Calculated properties

compound, space group, case, functional, remark, E_f [eV]
indium gallium nitride In2GaN3, P-4m2, "neutral vacant In site (site 2 of 3), 48-atom host supercell, chemical potentials taken from the elemental phases", N12, doubtful: it includes the strain energy of another functional's geometry, 5.53
Cu2Zn3 intermetallic, Fdd2, "neutral vacant Zn site (site 1 of 2), Zn-rich environment, 30 atoms per supercell", HSE06 hybrid DFT, doubtful: it includes the strain energy of another functional's geometry, 0.47
LaIrRhSb2, P4/nmm, "neutral Sb vacancy (5-fold site), 30-atom cell, from the pure elements", SG4, doubtful: it includes the strain energy of another functional's geometry, 4.62
Ir2RhAl3 intermetallic, P4/mmm, "neutral vacant Rh site, 24-atom host supercell, chemical potentials taken from the elemental phases", r2SCAN+SOC, -, 2.22
tin germanide SnGe5, P6_3mc, "neutral vacant Ge site (site 4 of 5), Ge-rich environment, 48 atoms per supercell", r2SCAN meta-GGA, doubtful, 1.49
CaAg2 intermetallic, Imma, "neutral vacant Ca site, Ag-rich environment, 24 atoms per supercell", GGA-PBEsol, -, 1.80
Mg3Au2Zn2 intermetallic, Cmmm, "neutral vacant Au site, 28-atom host supercell, chemical potentials taken from the elemental phases", GGA-PBEsol, -, 1.63
Al4NPAs2, Pmm2, "neutral vacant As site, 32-atom host supercell, chemical potentials taken from the elemental phases", MACE-MPA-0 (machine-learned potential), -, 1.89
Ta3Nb5As3P5, Cm, "neutral antisite P on the As sublattice (site 2 of 3), 32-atom host supercell, chemical potentials taken from the elemental phases", N12, doubtful: it includes the strain energy of another functional's geometry, -0.56
Cd4SSeTe2, P-4m2, "neutral antisite Te on the Se sublattice, 32-atom host supercell, chemical potentials taken from the elemental phases", MACE-MPA-0 (machine-learned potential), -, 0.27
francium strontium fluoride FrSrF3, Pm-3m, "neutral vacant Fr site, 35-atom host supercell, chemical potentials taken from the elemental phases", r2SCAN+D4, -, 6.89
Cd2Hg2STe3, Pmm2, "neutral vacant Te site (site 2 of 3), 32-atom host supercell, chemical potentials taken from the elemental phases", GGA-PBEsol, -, 1.70
Al2B4N5As, R3, "neutral vacant N site (site 2 of 3), 48-atom host supercell, chemical potentials taken from the elemental phases", r2SCAN meta-GGA, -, 5.11
TaNb8 intermetallic, I4/mmm, "neutral interstitial N atom, Ta-rich environment, 27 atoms per supercell", r2SCAN meta-GGA, -, -2.83
V4Cr3Ru intermetallic, Pmmm, "neutral vacant vanadium site (next to 6 Cr, 2 Ru and 6 V), 32-atom host supercell, chemical potentials taken from the elemental phases", GGA-PBEsol, -, 4.06
titanium tantalum germanide Ti2TaGe2, P4/mbm, "neutral vacant Ti site, 30-atom host supercell, chemical potentials taken from the elemental phases", vdW-DF, doubtful: it includes the strain energy of another functional's geometry, 2.39
cesium platinum chloride Cs2PtCl4, P4/mmm, "neutral vacant Cl site, 28-atom host supercell, chemical potentials taken from the elemental phases", r2SCAN meta-GGA, -, 3.03
PtAl3 intermetallic, Cmcm, "neutral vacant Al site (12-fold site), Al-rich environment, 32 atoms per supercell", MS-B86bl, doubtful: it includes the strain energy of another functional's geometry, 1.68
GaAlS3, Pnma, "neutral Al-on-Ga antisite, 40-atom cell, from the pure elements", r2SCAN meta-GGA, -, -1.09
Si8C7Ge, Pmm2, "neutral vacant C site (site 3 of 5), 32-atom host supercell, chemical potentials taken from the elemental phases", MACE-MPA-0 (machine-learned potential), -, 1.54
Pd5In6, C2/m, "neutral In vacancy (12-fold site), 33-atom cell, Pd-rich", GGA-PBEsol, -, 0.49
strontium titanium tin oxide Sr3Ti2SnO9, P-3m1, "neutral antisite Ti on the Sr sublattice (site 1 of 2), 30-atom host supercell, chemical potentials taken from the elemental phases", HSE06 hybrid DFT, doubtful: it includes the strain energy of another functional's geometry, 3.93
Ta13W3 intermetallic, Amm2, "neutral interstitial O atom, Ta-rich environment, 32 atoms per supercell", GGA-PBEsol, -, -3.72
scandium zirconium gallium nitride Sc2ZrGaN, P4/mmm, "neutral vacant Zr site, 30-atom host supercell, chemical potentials taken from the elemental phases", PET-OMAD-S (machine-learned potential), -, 1.80